We ran HSE06 hybrid DFT on an O vacancy close to the interface between SiO2 and 4H-SiC(11-20) (4.9 Å into the amorphous SiO2 from interface 1, at a site bonded to 2 Si) (remark: one site in one model; a metastable level; not converged with the cell's size; this method missed its lab check) and found that its E_t − E_v (+2/+1), 4H-SiC is 2.29 eV, its ε(+2/+1) relative to the conduction band minimum of 4H-SiC, measured downward is 0.84 eV, its thermodynamic transition level ε(+2/+1) relative to the valence band maximum of amorphous SiO2 is 4.59 eV and its conduction band minimum of amorphous SiO2 minus the (+2/+1) charge transition level is 2.88 eV.